Relaxed structures from a DFT study of Ga on Al's site at the Al core of the 90° Shockley partial in AlSb (F-43m)

They can include metastable forms and reference structures, such as a clean host or a free molecule. Learned potentials proposed many of the starting structures, and made any amorphous part.

The defect in the dipole's cell (Al287GaSb288), relaxed in r2SCAN:
576
Lattice="21.3824 -21.4636 0.0156 23.9224 21.4636 -0.0279 0 0 17.4789" pbc="T T T"
Sb 22.248 -18.337 0.012
Al 24.748 -17.434 0.014
Sb 24.636 -14.757 0.009
Sb 17.072 -14.742 0.011
Al 19.602 -13.847 0.013
Sb 11.96 -11.171 0.023
Sb 19.564 -11.166 0.01
Al 22.092 -10.278 0.007
Sb 22.127 -7.599 0.009
Sb 29.622 -7.618 0.001
Al 32.134 -6.757 0.023
Al 9.373 -6.667 0.017
Al 17.096 -6.686 0.002
Al 24.651 -6.701 0.005
Sb 32.193 -4.079 0.023
Sb 9.278 -3.988 0.018
Sb 17.226 -4.01 -0.002
Sb 24.782 -4.02 0.005
Al 4.175 -3.119 0.013
Al 19.792 -3.123 0.002
Al 27.308 -3.115 -0.004
Sb 20.163 -0.463 -0.001
Al 1.231 0.454 0.025
Sb 23.029 3.125 -0.001
Sb 38.588 3.09 0.013
Sb 15.636 3.235 0
Al 25.565 4.039 -0.001
Al 41.113 4.042 -0.009
Al 18.122 4.072 0.006
Sb 18.202 6.729 0.009
Sb 25.689 6.714 0.002
Sb 33.328 6.654 0.036
Al 20.701 7.613 0.002
Al 28.225 7.603 0.008
Al 35.873 7.583 0.003
Sb 13.216 10.249 -0.014
Sb 20.727 10.28 0.007
Sb 28.267 10.284 0.002
Al 15.719 11.116 0.029
Al 23.23 11.186 -0.003
Al 30.799 11.179 0.016
Sb 23.189 13.862 -0.006
Sb 30.772 13.864 -0.003
Al 18.184 14.67 -0.008
Al 25.699 14.761 -0.009
Sb 25.582 17.437 -0.019
Al 20.546 18.314 -0.018
Sb 3.782 -0.453 0.092
Al 8.666 0.433 0.062
Al 33.304 3.95 0.091
Sb 15.693 13.776 0.075
Al 34.714 -3.281 0.216
Ga 15.024 0.662 0.334
Sb 35.247 -0.669 0.736
Al 12.717 0.656 1.395
Sb 37.892 -0.665 1.934
Sb 13.327 -3.891 2.016
Sb 11.952 3.169 2.05
Al 13.265 -6.595 2.116
Sb 31.343 -0.502 2.13
Al 26.471 0.466 2.108
Al 7.07 4.076 2.139
Al 14.399 4.148 2.149
Al 9.478 7.629 2.119
Sb 18.488 -18.32 2.193
Al 21.003 -17.418 2.197
Sb 20.874 -14.745 2.194
Sb 28.368 -14.726 2.169
Al 15.757 -13.884 2.197
Al 23.389 -13.855 2.191
Sb 15.752 -11.182 2.189
Sb 23.345 -11.179 2.188
Sb 30.83 -11.182 2.167
Al 33.349 -10.364 2.183
Al 18.293 -10.276 2.197
Al 25.854 -10.278 2.189
Al 10.697 -10.229 2.211
Sb 33.337 -7.715 2.188
Sb 18.333 -7.587 2.203
Sb 25.882 -7.605 2.188
Sb 10.71 -7.516 2.199
Al 20.877 -6.7 2.195
Al 28.394 -6.724 2.182
Sb 5.494 -3.994 2.206
Sb 21.011 -4.019 2.201
Sb 28.493 -4.046 2.181
Al 38.259 -3.308 2.191
Al 31.004 -3.179 2.202
Al 15.971 -3.053 2.159
Al 23.555 -3.112 2.185
Al 8.021 -3.041 2.242
Sb 16.538 -0.433 2.24
Sb 23.911 -0.445 2.168
Al 19.035 0.446 2.216
Al 42.793 0.477 2.153
Sb 4.609 3.116 2.181
Sb 19.298 3.119 2.192
Sb 26.838 3.13 2.172
Al 37.184 3.899 2.196
Al 21.806 4.027 2.189
Al 29.416 4.002 2.181
Sb 37.135 6.618 2.18
Sb 21.928 6.702 2.187
Sb 29.507 6.691 2.185
Sb 14.454 6.789 2.184
Al 16.966 7.604 2.193
Al 24.44 7.615 2.187
Al 32.062 7.568 2.231
Sb 16.976 10.261 2.21
Sb 24.484 10.293 2.185
Sb 32.093 10.275 2.2
Al 19.471 11.158 2.191
Al 27.005 11.195 2.186
Sb 19.43 13.827 2.191
Sb 26.98 13.877 2.18
Al 21.921 14.74 2.18
Al 29.505 14.788 2.185
Sb 21.801 17.414 2.168
Al 24.289 18.33 2.164
Sb 23.93 21.002 2.171
Al 35.831 -6.862 2.301
Al 5.106 0.46 2.25
Sb 34.536 3.038 2.325
Sb 35.794 -4.21 2.428
Sb 7.707 -0.367 2.409
Al 33.79 0.457 2.66
Sb 12.786 -0.405 3.927
Al 38.904 0.457 4.236
Sb 14.508 -7.516 4.338
Al 12.17 -3.002 4.259
Sb 27.59 -0.454 4.332
Sb 41.49 -0.46 4.276
Al 30.095 0.463 4.259
Sb 15.558 3.114 4.318
Al 41.108 4.032 4.343
Al 10.745 4.111 4.263
Sb 10.725 6.769 4.29
Al 20.547 18.335 4.345
Sb 22.257 -18.333 4.381
Al 24.758 -17.432 4.382
Sb 17.069 -14.753 4.376
Sb 24.631 -14.761 4.376
Al 19.601 -13.857 4.377
Al 27.131 -13.866 4.369
Sb 11.962 -11.182 4.388
Sb 19.567 -11.178 4.375
Sb 27.078 -11.2 4.37
Al 22.094 -10.286 4.373
Al 29.582 -10.33 4.357
Al 14.489 -10.226 4.364
Sb 29.575 -7.675 4.367
Sb 22.131 -7.608 4.373
Al 32.095 -6.896 4.374
Al 17.072 -6.651 4.383
Al 24.651 -6.703 4.37
Al 9.455 -6.539 4.389
Sb 32.09 -4.26 4.364
Sb 39.484 -4.104 4.405
Sb 17.168 -3.962 4.392
Sb 24.777 -4.027 4.366
Sb 9.486 -3.807 4.391
Al 4.147 -3.131 4.38
Al 19.76 -3.103 4.382
Al 27.299 -3.127 4.362
Sb 3.779 -0.46 4.373
Al 15.286 0.427 4.413
Al 1.254 0.463 4.354
Al 22.707 0.457 4.39
Sb 23.044 3.125 4.37
Sb 30.666 3.095 4.393
Sb 38.564 3.117 4.361
Sb 8.248 3.255 4.354
Al 18.059 4.008 4.368
Al 25.581 4.035 4.36
Sb 33.324 6.643 4.442
Sb 18.172 6.682 4.377
Sb 25.705 6.717 4.365
Al 13.218 7.638 4.366
Al 20.677 7.582 4.371
Al 28.241 7.617 4.366
Al 35.873 7.569 4.373
Sb 13.209 10.287 4.373
Sb 20.713 10.255 4.371
Sb 28.293 10.308 4.365
Al 15.729 11.105 4.402
Al 23.216 11.171 4.37
Al 30.83 11.227 4.375
Sb 15.712 13.754 4.446
Sb 23.178 13.847 4.365
Sb 30.841 13.933 4.363
Al 18.185 14.69 4.386
Al 25.687 14.749 4.361
Sb 25.563 17.423 4.35
Sb 20.149 -0.443 4.451
Al 33.29 3.937 4.51
Al 34.51 -3.306 4.606
Al 8.826 0.664 4.692
Sb 34.008 -0.684 5.144
Al 11.188 0.654 5.77
Sb 31.35 -0.672 6.311
Sb 11.917 3.164 6.432
Sb 30.833 -11.186 6.54
Sb 15.772 -11.149 6.545
Al 13.26 -6.595 6.544
Sb 13.315 -3.887 6.536
Al 30.956 -3.303 6.537
Sb 37.9 -0.511 6.473
Al 26.456 0.482 6.54
Al 42.777 0.463 6.465
Al 14.41 4.037 6.514
Al 21.796 4.014 6.55
Sb 14.439 6.705 6.533
Al 9.486 7.617 6.493
Al 24.439 7.601 6.55
Sb 26.969 13.857 6.544
Al 21.922 14.746 6.547
Al 29.492 14.761 6.542
Sb 21.804 17.425 6.533
Al 24.295 18.339 6.534
Sb 23.955 21.016 6.509
Sb 18.464 -18.332 6.559
Al 20.987 -17.431 6.565
Sb 20.863 -14.755 6.566
Sb 28.366 -14.719 6.57
Al 23.38 -13.866 6.563
Al 15.8 -13.837 6.561
Sb 23.334 -11.19 6.562
Al 18.311 -10.265 6.558
Al 25.843 -10.293 6.553
Al 33.342 -10.334 6.574
Al 10.698 -10.233 6.572
Sb 33.333 -7.683 6.584
Sb 18.349 -7.585 6.552
Sb 25.862 -7.623 6.558
Sb 10.709 -7.521 6.57
Al 35.839 -6.853 6.64
Al 28.375 -6.762 6.554
Al 20.89 -6.701 6.556
Sb 28.443 -4.096 6.555
Sb 5.468 -4.028 6.555
Sb 21.024 -4.025 6.552
Al 38.221 -3.193 6.567
Al 7.983 -3.063 6.556
Al 23.567 -3.117 6.554
Al 15.928 -3.033 6.602
Sb 23.934 -0.453 6.564
Al 4.893 0.451 6.601
Al 18.832 0.452 6.624
Sb 4.605 3.127 6.556
Sb 19.274 3.11 6.557
Sb 26.82 3.144 6.555
Al 29.381 4.035 6.553
Al 37.279 4.021 6.581
Al 7.075 4.084 6.567
Sb 21.922 6.693 6.554
Sb 29.494 6.715 6.56
Sb 37.194 6.705 6.557
Al 16.944 7.577 6.563
Al 32.044 7.599 6.598
Sb 16.967 10.239 6.585
Sb 24.48 10.28 6.552
Sb 32.087 10.297 6.568
Al 19.469 11.133 6.557
Al 27.002 11.178 6.55
Sb 19.441 13.799 6.555
Sb 35.807 -4.2 6.718
Sb 7.38 -0.444 6.651
Sb 34.741 3.089 6.701
Sb 16.222 -0.363 6.775
Al 35.471 0.502 7.023
Sb 11.156 -0.431 8.286
Al 11.797 -3.028 8.623
Al 39.152 0.448 8.605
Al 30.355 0.458 8.614
Al 10.753 4.1 8.63
Sb 24.637 -14.757 8.748
Al 27.126 -13.82 8.741
Sb 19.564 -11.165 8.75
Sb 27.092 -11.155 8.74
Al 14.5 -10.257 8.735
Al 22.092 -10.277 8.747
Al 29.606 -10.288 8.725
Sb 14.541 -7.565 8.707
Sb 22.127 -7.598 8.749
Sb 29.623 -7.619 8.739
Al 17.096 -6.687 8.741
Al 24.651 -6.7 8.745
Sb 39.476 -4.131 8.724
Sb 17.227 -4.011 8.738
Sb 24.781 -4.02 8.744
Al 19.793 -3.124 8.742
Al 27.308 -3.114 8.736
Sb 20.166 -0.463 8.74
Sb 27.763 -0.453 8.662
Sb 41.656 -0.468 8.686
Al 22.692 0.461 8.725
Sb 8.309 3.12 8.721
Sb 23.03 3.126 8.74
Sb 30.698 3.115 8.711
Sb 15.64 3.262 8.735
Al 25.566 4.039 8.739
Al 41.113 4.042 8.73
Al 18.131 4.081 8.745
Sb 18.205 6.736 8.748
Sb 25.69 6.715 8.741
Sb 10.717 6.753 8.676
Al 13.223 7.598 8.717
Al 20.705 7.615 8.741
Al 28.225 7.603 8.747
Al 35.873 7.584 8.742
Sb 13.216 10.25 8.726
Sb 20.728 10.282 8.746
Sb 28.267 10.284 8.742
Al 23.231 11.187 8.737
Sb 23.19 13.863 8.733
Sb 30.773 13.864 8.737
Al 18.184 14.67 8.731
Al 25.7 14.761 8.73
Sb 25.583 17.438 8.72
Al 20.547 18.314 8.722
Sb 22.249 -18.337 8.751
Al 24.749 -17.434 8.752
Sb 17.072 -14.742 8.75
Al 19.602 -13.847 8.752
Sb 11.96 -11.17 8.762
Al 32.134 -6.757 8.762
Al 9.373 -6.665 8.757
Sb 32.194 -4.079 8.762
Sb 9.279 -3.987 8.757
Al 4.176 -3.118 8.752
Sb 3.783 -0.452 8.831
Al 8.666 0.431 8.797
Al 1.232 0.454 8.764
Sb 38.588 3.09 8.753
Al 33.304 3.951 8.83
Sb 33.328 6.655 8.776
Al 15.719 11.116 8.769
Al 30.8 11.179 8.755
Sb 15.693 13.777 8.815
Al 34.714 -3.281 8.955
Al 15.1 0.674 9.063
Sb 35.247 -0.669 9.475
Al 12.736 0.66 10.136
Sb 37.892 -0.665 10.673
Sb 13.325 -3.889 10.757
Al 26.47 0.466 10.848
Sb 11.943 3.169 10.794
Sb 18.489 -18.32 10.933
Al 21.004 -17.418 10.937
Sb 20.875 -14.745 10.933
Sb 28.368 -14.725 10.908
Al 15.757 -13.883 10.936
Al 23.389 -13.855 10.931
Sb 15.751 -11.181 10.928
Sb 23.346 -11.179 10.928
Sb 30.83 -11.182 10.906
Al 33.349 -10.364 10.923
Al 18.293 -10.274 10.937
Al 25.855 -10.278 10.929
Sb 33.338 -7.715 10.928
Sb 18.332 -7.585 10.944
Sb 25.882 -7.605 10.927
Sb 10.71 -7.515 10.939
Al 20.877 -6.7 10.935
Al 28.395 -6.724 10.921
Al 13.264 -6.593 10.856
Sb 5.494 -3.993 10.945
Sb 21.01 -4.019 10.942
Sb 28.493 -4.046 10.92
Al 38.259 -3.308 10.931
Al 31.004 -3.179 10.942
Al 15.97 -3.063 10.903
Al 23.554 -3.112 10.926
Sb 31.343 -0.502 10.869
Sb 23.909 -0.444 10.91
Al 42.794 0.477 10.892
Sb 4.609 3.116 10.92
Sb 19.299 3.118 10.932
Sb 26.838 3.13 10.912
Al 37.184 3.899 10.935
Al 21.807 4.027 10.93
Al 29.416 4.002 10.921
Al 7.07 4.077 10.878
Al 14.388 4.147 10.892
Sb 37.135 6.618 10.919
Sb 21.928 6.702 10.928
Sb 29.507 6.691 10.925
Sb 14.454 6.789 10.926
Al 9.478 7.63 10.858
Al 16.966 7.605 10.934
Al 24.441 7.615 10.927
Sb 16.975 10.261 10.949
Sb 24.484 10.293 10.925
Sb 32.093 10.275 10.94
Al 19.471 11.158 10.931
Al 27.005 11.195 10.925
Sb 19.43 13.827 10.931
Sb 26.98 13.877 10.919
Al 21.922 14.74 10.919
Al 29.506 14.788 10.924
Sb 21.801 17.414 10.907
Al 24.29 18.33 10.903
Sb 23.931 21.002 10.91
Al 10.697 -10.228 10.951
Al 35.831 -6.862 11.041
Al 8.022 -3.04 10.981
Sb 16.549 -0.445 11.005
Al 19.044 0.445 10.962
Al 5.108 0.46 10.989
Al 32.062 7.568 10.97
Sb 7.709 -0.367 11.147
Sb 34.536 3.038 11.065
Sb 35.794 -4.21 11.168
Al 33.79 0.457 11.399
Sb 12.774 -0.405 12.669
Al 12.166 -3.001 13.002
Sb 41.49 -0.46 13.015
Al 30.096 0.462 12.998
Al 38.904 0.457 12.975
Al 10.742 4.116 13.003
Sb 10.724 6.772 13.032
Sb 22.258 -18.333 13.12
Al 24.759 -17.432 13.122
Sb 17.069 -14.753 13.115
Sb 24.632 -14.761 13.116
Al 19.601 -13.857 13.116
Al 27.131 -13.866 13.109
Sb 11.962 -11.182 13.127
Sb 19.567 -11.177 13.114
Sb 27.078 -11.2 13.109
Al 22.094 -10.286 13.113
Al 29.582 -10.33 13.096
Al 14.489 -10.226 13.104
Sb 29.575 -7.675 13.106
Sb 22.132 -7.608 13.112
Sb 14.508 -7.516 13.078
Al 32.095 -6.896 13.113
Al 24.651 -6.703 13.11
Al 17.072 -6.65 13.126
Al 9.454 -6.54 13.129
Sb 32.09 -4.26 13.103
Sb 39.484 -4.104 13.144
Sb 17.167 -3.96 13.14
Sb 24.778 -4.027 13.106
Sb 9.484 -3.809 13.131
Al 4.147 -3.13 13.119
Al 19.759 -3.103 13.124
Al 27.299 -3.128 13.101
Sb 3.781 -0.459 13.113
Sb 27.591 -0.455 13.072
Al 1.256 0.463 13.094
Al 22.705 0.457 13.133
Sb 15.554 3.11 13.057
Sb 23.044 3.125 13.11
Sb 30.666 3.095 13.133
Sb 38.564 3.117 13.1
Sb 8.245 3.257 13.095
Al 18.055 4.006 13.108
Al 25.58 4.035 13.1
Al 41.108 4.033 13.082
Sb 18.171 6.68 13.117
Sb 25.705 6.717 13.105
Al 13.219 7.637 13.108
Al 20.676 7.581 13.11
Al 28.241 7.617 13.105
Al 35.874 7.569 13.113
Sb 13.21 10.286 13.114
Sb 20.713 10.254 13.11
Sb 28.293 10.307 13.105
Al 15.728 11.104 13.143
Al 23.215 11.17 13.11
Al 30.829 11.227 13.115
Sb 23.178 13.847 13.104
Sb 30.84 13.932 13.102
Al 18.185 14.69 13.126
Al 25.687 14.748 13.101
Sb 25.563 17.423 13.09
Al 20.547 18.335 13.085
Sb 20.146 -0.442 13.202
Al 15.27 0.425 13.167
Al 33.29 3.937 13.25
Sb 33.324 6.643 13.182
Sb 15.712 13.754 13.186
Al 34.51 -3.306 13.345
Al 8.825 0.666 13.432
Sb 34.008 -0.684 13.883
Al 11.184 0.654 14.511
Sb 31.351 -0.672 15.051
Sb 37.9 -0.511 15.212
Al 42.777 0.463 15.204
Sb 11.916 3.164 15.17
Al 9.485 7.619 15.233
Sb 23.955 21.016 15.248
Sb 18.464 -18.332 15.298
Al 20.987 -17.432 15.304
Sb 20.863 -14.756 15.305
Sb 28.366 -14.719 15.31
Al 23.38 -13.866 15.303
Al 15.8 -13.837 15.3
Sb 23.334 -11.19 15.301
Sb 30.833 -11.185 15.281
Sb 15.772 -11.149 15.284
Al 18.311 -10.265 15.297
Al 25.843 -10.293 15.292
Al 33.342 -10.334 15.314
Al 10.697 -10.234 15.312
Sb 33.333 -7.682 15.324
Sb 18.35 -7.585 15.292
Sb 25.862 -7.624 15.297
Sb 10.709 -7.522 15.309
Al 28.375 -6.762 15.294
Al 20.891 -6.701 15.296
Al 13.259 -6.596 15.284
Sb 28.443 -4.096 15.295
Sb 5.467 -4.028 15.294
Sb 21.025 -4.026 15.292
Sb 13.313 -3.889 15.276
Al 30.956 -3.303 15.277
Al 38.22 -3.193 15.306
Al 7.982 -3.064 15.296
Al 23.567 -3.118 15.294
Al 15.922 -3.023 15.349
Sb 23.934 -0.454 15.305
Al 4.894 0.45 15.342
Al 26.456 0.482 15.28
Sb 4.604 3.127 15.297
Sb 19.27 3.108 15.298
Sb 26.82 3.144 15.294
Al 14.412 4.027 15.261
Al 21.792 4.013 15.29
Al 29.381 4.034 15.292
Al 37.28 4.021 15.321
Al 7.074 4.085 15.307
Sb 14.439 6.697 15.274
Sb 21.92 6.692 15.294
Sb 29.494 6.715 15.299
Sb 37.194 6.705 15.296
Al 16.942 7.573 15.303
Al 24.437 7.6 15.289
Al 32.044 7.599 15.337
Sb 16.967 10.236 15.325
Sb 24.48 10.279 15.291
Sb 32.086 10.296 15.307
Al 19.468 11.132 15.297
Al 27.001 11.177 15.29
Sb 19.44 13.798 15.295
Sb 26.968 13.857 15.283
Al 21.922 14.745 15.287
Al 29.491 14.76 15.281
Sb 21.804 17.425 15.273
Al 24.295 18.339 15.274
Al 35.839 -6.853 15.38
Sb 7.383 -0.444 15.393
Al 18.814 0.452 15.371
Sb 34.741 3.089 15.44
Sb 35.807 -4.2 15.458
Sb 16.196 -0.351 15.542
Al 35.471 0.502 15.762
Sb 11.155 -0.436 17.024
Al 39.152 0.448 17.344
Sb 14.542 -7.566 17.446
Al 11.797 -3.034 17.363
Sb 27.764 -0.453 17.401
Sb 41.655 -0.468 17.425
Al 30.356 0.457 17.354
Al 10.755 4.1 17.366
Sb 10.716 6.754 17.415
Al 27.125 -13.819 17.481
Sb 27.092 -11.155 17.48
Al 14.5 -10.258 17.475
Al 29.605 -10.287 17.465
Sb 39.476 -4.131 17.463
Al 22.689 0.46 17.464
Sb 8.31 3.121 17.461
Sb 30.698 3.115 17.45
Al 13.223 7.596 17.454
